DFT results

(110)-oriented MoSi2-type ZnTi2 surface (I4/mmm) by r2SCAN => surface energy 2.1 J/m2